According to HSE06 on r2SCAN geometries, an O atom (bonded to 1 In, 1 Ga and 1 Zn; 3.24 Å from the defect) at an O vacancy holding two H (charge +2; as one H on metal and a hydroxyl; the missing O was bonded to 2 Ga and 1 Zn; nearest metals Ga at 1.8 Å, Zn at 1.9 Å, Ga at 2.0 Å, Ga at 3.2 Å and Ga at 3.4 Å) in amorphous In-Ga-Zn oxide (In:Ga:Zn = 1:1:4) (remark: such values missed their lab check; a learned potential made the glass) has a C_Q(¹⁷O) of 5.55 MHz.
At the ωB97M-V//PBE0-D3(BJ) level, the gas-phase reaction ZnMe(NSi2H6) → ZnMe + NSi2H6 (NSi2H6: disilylamido) (remark: not checked against measurements) shows an enthalpy of bond dissociation at 298 K of 396.2 kJ/mol, a ΔG_r at 298 K and 1 bar of 347 kJ/mol, a ΔG_r at 500 K and 1 bar of 312 kJ/mol and a ΔG_r at 700 K and 1 bar of 277 kJ/mol.
According to optB88-vdW//r2SCAN+rVV10, the reaction Ru(EtCp)2 → C14H17Ru* + H* (by C-H scission; Ru(EtCp)2 = bis(ethylcyclopentadienyl)ruthenium) at a full inhibitor layer of aniline (bound by aniline → C6H6N* + ½ H2; 2.6 per nm²), less one molecule per cell, on bare Mo(110) slab (1.54 nm² surface unit cell) (remark: not checked against measurements) has an apparent activation energy relative to the separated reactants of -0.73 eV, a barrier height measured from the adsorbed state of 0.19 eV, a ΔE_TS, inhibited minus uninhibited surface, each at its best site of 1.76 eV and a ΔE, separated reactants → adsorbed products of -1.69 eV.
At the RPBE//r2SCAN+rVV10 level, the reaction Ru(cymene)(chd) → Ru(cymene)* + chd* (with further changes of bonds; Ru(cymene)(chd) = (1,3-cyclohexadiene)(p-cymene)ruthenium) on clean TiSi₂(001) with the C54 structure (1.57 nm² surface unit cell) (remark: not checked against measurements; the slab has a lower form) shows a ΔE, separated reactants → adsorbed products of -1.15 eV.
According to HSE06 ΔSCF, an O atom (bonded to 1 Si at 1.60 Å and 1 In at 2.07 Å with an angle of 131°; 5.4 Å from the defect's centre; 0.1 Å into the amorphous InGaZnO4 from the interface) at an O vacancy with added N (charge -1; 0.9 Å into the amorphous InGaZnO4 from the interface) in a stack of amorphous SiO₂ film on amorphous InGaZnO₄ (remark: atoms' shifts narrowly missed their lab check; one small model of the interface) has an O 1s chemical shift from the average binding energy in the bulk-like region of the amorphous InGaZnO₄ in the absence of the defect of -0.18 eV.
At the r2SCAN + defect scattering theory level, W(Si) in tetragonal pentatungsten trisilicide [No. 140] (Si(8h)) (remark: not checked against measurements; spin-orbit coupling would change it) shows an isotropic average of the dilute-limit defect resistivity per at.% of 55.2 μΩ cm per at.%, an a-axis residual resistivity per atomic percent in the dilute limit of 56.7 μΩ cm per at.% and a c-axis residual resistivity per atomic percent in the dilute limit of 52.1 μΩ cm per at.%.
According to binary-encounter-Bethe (BEB) theory on Hartree-Fock orbitals with an ωB97M-V threshold, gaseous Zr(CH2SiMe3)Cl3 (name: trichloro(trimethylsilylmethyl)zirconium) (remark: not checked against measurements; Hartree-Fock's electronic state may differ from DFT's) has a 10 eV total electron ionisation (EI) cross-section of 0.0393 Å², a 12 eV total electron ionisation (EI) cross-section of 0.341 Å², a 15 eV total electron ionisation (EI) cross-section of 2.59 Å², a 20 eV total electron ionisation (EI) cross-section of 9.20 Å², a 30 eV total electron ionisation (EI) cross-section of 18.1 Å² and a 50 eV total electron ionisation (EI) cross-section of 25.2 Å².
At the ωB97M-V//ωB97X-D3(BJ) level, the gas-phase dissociative electron attachment e⁻ + ZnCl2(NH3) → ZnCl(NH3)⁻ (as loosely held pieces) + Cl (remark: not checked against measurements) shows a thermochemical threshold at 0 K of 2.84 eV.
At the ωB97M-V/C-PCM//B3LYP-D4 level, the aqueous reaction Si(NHSiH₃)₂F-NHSiH₃ + F⁻ + NH₄⁺ (Si–N cleavage, silicon nitride cluster model) (associative mechanism, 3 additional explicit waters, preformed etchant complex at 1 mol/L) (remark: this method missed its lab check) shows a ΔG of the product complex vs. separated reactants (25 °C) of -26.8 kJ/mol.
According to RPBE on r2SCAN+rVV10 geometries, a short-circuited SrVO₃/PbZr₀.₅Ti₀.₅O₃/SrVO₃ (001) capacitor with a tetragonal P4mm film and VO₂-terminated electrodes (17 cation planes thick, ending in PbO, ordered alloy, cubic perovskite SrVO3 strained to fit the film, abrupt single-domain model) (remark: not checked against measurements; sensitive to spin; a band edge is near the Fermi level in r2SCAN+rVV10, so carriers may spill into the film) has an out-of-plane electric field in the film (negative when opposite to the polarization) of -3.3 MV/cm.
At the HSE06 on r2SCAN geometries level, an In atom (neighbours O at 2.13, 2.17, 2.20, 2.23, 2.29 and 2.44 Å; nearest metal Ga at 3.29 Å; 5.29 Å from the defect) at an O vacancy (charge +1; the missing O was bonded to 3 Ga; nearest metals Ga at 1.7 Å, Ga at 2.1 Å, Ga at 2.4 Å, Ga at 3.4 Å and In at 3.6 Å) in amorphous 1:4:1 indium-gallium-zinc oxide (remark: a learned potential made the glass; this form is never the stable one in HSE06) shows a s-channel spin population in the atom's projector augmented-wave sphere of 0.002 electrons, a p spin population ρ_p inside the atom's PAW sphere of 0.001 electrons and an on-site d spin population (PAW sphere) of 0.001 electrons.
According to PBEsol on r2SCAN+rVV10 geometries, Ba-substituted perovskite SrTiO₃ (4 Ba on Sr sites per 8 formula units) (one quasi-random cell, (001) film clamped to the lattice of LaNiO3, space group P42mc, pseudocubic axes a ≤ b) (remark: not checked against measurements; functionals give different forms of the perovskite cell; for one orientation of the dopants) has an avg. Sr Born effective charge (BEC, aa component) of 2.58 e, an average Sr Born charge Z* parallel to b of 2.58 e, an average Born effective charge of Sr along the c axis of 2.68 e, an avg. Ba Born effective charge (BEC, aa component) of 2.68 e, an average Ba Born charge Z* parallel to b of 2.68 e and an average Born effective charge of Ba along the c axis of 3.00 e.
At the a mean-field microkinetic model on rev-vdW-DF2 (worse than guessing on published processes) level, thermal atomic layer deposition of RuSi from sequential pulses of Ru(CO)₅ and then SiH₃Cl on the Ru/Si-terminated (110) surface of CsCl-type RuSi (doses: 10 Pa for 2 s then 100 Pa for 10 s, with 5 s purges) (remark: this model missed its lab check; growth from the precursor alone may be false; the model has no sink for the precursor's carbon, so any that stays limits growth; saturation is unsure, as dense layers rebuild the surface; unlimited, CVD-like growth from an endless supply of gas, off the film's composition, with solid C favoured) shows a net growth per cycle (GPC) of Ru at 100 °C of 1.3 atoms/nm², a net growth per cycle (GPC) of Si at 100 °C of 0.00 atoms/nm², a net growth per cycle (GPC) of Ru at 200 °C of 260 atoms/nm², a net growth per cycle (GPC) of Si at 200 °C of 0.00 atoms/nm², a net growth per cycle (GPC) of Ru at 400 °C of 130000 atoms/nm² and a net growth per cycle (GPC) of Si at 400 °C of 200000 atoms/nm².
At the DFT (r2SCAN) level, interstitial Ta in amorphous Ru₃₇Ta₃₇N₂₆ (relaxed from the largest voids, site-averaged) (remark: this method missed its lab check; a learned potential made the glass; single hops understate the barrier to diffusion) shows a lowest single-hop migration barrier of 2.04 eV and an E_sol at the TS of the minimum-barrier hop (vs. bulk Ta) of 2.28 eV.
At the ωB97M-V//ωB97X-D3(BJ) level, the reactant complex of the gas-phase oxidative addition NbCp(CO)3 + NH3 → NbH(NH2)Cp(CO)3 (total electron spin 0) (remark: not checked against measurements) shows an enthalpy minus the summed enthalpies of the isolated reactants, all at 298 K of -112.9 kJ/mol.
At the binary-encounter-Bethe (BEB) theory on Hartree-Fock orbitals with an ωB97M-V threshold level, gaseous Hf(OMe) (name: methoxohafnium) (remark: not checked against measurements; its ionization threshold is unsure; Hartree-Fock's electronic state may differ from DFT's) shows a 8 eV total electron ionisation (EI) cross-section of 0.980 Å², a 10 eV total electron ionisation (EI) cross-section of 2.38 Å², a 12 eV total electron ionisation (EI) cross-section of 3.48 Å², a 15 eV total electron ionisation (EI) cross-section of 4.92 Å², a 20 eV total electron ionisation (EI) cross-section of 6.83 Å² and a 30 eV total electron ionisation (EI) cross-section of 9.08 Å².
At the RPBE//rev-vdW-DF2 level, the bond-breaking step that turns adsorbed SiCl₂CH₂CHCH₂ into adsorbed SiClCH₂CHCH₂ plus chlorine adatom on Ni/Si-terminated NiSi(111) (remark: not checked against measurements; the surface itself rearranges) shows a reaction energy with each species adsorbed separately of -0.58 eV.
According to transition-state theory on ωB97M(2)//PBE0-D3(BJ) with Lindemann falloff, the gas-phase reaction SiH3OCH(CH2N(CH3)2)(CH3) → SiHOCH(CH2N(CH3)2)(CH3) + H2 (remark: the same calculation in ωB97M-V missed its lab check on main-group rates) has a log₁₀ of the unimolecular rate constant k_uni (s⁻¹) at 300 °C in 100 Pa of N₂ of -11.1.
At the DFT (r2SCAN) level, substitutional Si on the Ru site at the Σ7(321)[-111] symmetric tilt grain boundary in CsCl-type RuAl (areal solute density 3.0 atoms/nm²) (remark: the solute changed the boundary's structure) shows a closest Si-Ru approach of 2.26 angstrom, a closest Si-Al approach of 2.55 angstrom, a q_Bader(Si solute) of 0.30 e and a Δδ_n (normal expansion, relative to clean GB) of -0.04 angstrom.
At the HSE06 ΔSCF on r2SCAN geometries level, Hf(In) in monoclinic indium gallium zinc oxide [No. 10] (Ga and Zn ordered in rows, charge +1, on the In site with 6 O at 2.17 to 2.23 Å, atom: Hf with 7 O at 2.07 to 2.33 Å, part of the defect) (remark: such values missed their lab check, which had only other elements; the frozen core may make Hf's shifts 10 to 20% too large) shows a Hf 4f core-level shift with respect to Hf_Ga in the +1 charge state of 0.35 eV.
According to DFT (r2SCAN), wurtzite GaN co-doped with Ca (16.7% of cation sites) and Hf (16.7% of cation sites) ((0001) film, biaxial strain ε = +2%, one quasi-random cation arrangement in a Ga₃₂Ca₈Hf₈N₄₈ cell) (remark: not checked against measurements) has a lattice constant a of 3.422 angstrom and a c of 5.197 angstrom.
According to r2SCAN+rVV10, the etch step (*Si)SiF3 + HF(g) + H2O(g) → *SiH + H2O(g) + SiF4(g) (HF breaking the last Si-Si back bond, with H2O as the proton's relay; once the site has reacted with 2 HF) on H-Si(110) surface with each top Si atom singly terminated (1.25 nm² supercell) (remark: its k-points omit Γ, so the gap may be too wide; may include the relief of strain in an etched pit) has a vacuum-referenced energy of the slab's highest occupied state after reaction and desorption of any volatile product of -5.35 eV and a lowest unoccupied energy level of the slab relative to vacuum after the reaction step and removal of any gaseous product of -3.23 eV.
According to r2SCAN on HSE06 geometries, a nearest-neighbor C(N)–Va(O) pair in sinoite (disilicon dinitride oxide) (charge +2, spin 1/2, about C1 symmetry, nucleus: Si with 1 O at 1.62 Å, 2 N at 1.72 Å and 1 C at 1.81 Å, 1.81 Å from the atom with the most spin) has a Voronoi spin population of the atom of 0.010 electrons.
According to DFT (PBEsol), tin at the coincidence-lattice interface between Cu(111) and the C-terminated (-1-1-1) face of cubic 3C-SiC (area per solute 0.72 nm², supercell with 13:9 surface cells, rotation angle 13.9°, in-plane strains in SiC of -1.4% and -1.4%) (remark: not checked against measurements; an idealized interface, with no sites tried inside the SiC) has an energy change on moving the solute from a substitutional site in bulk Cu to the most stable segregation site of -0.24 eV.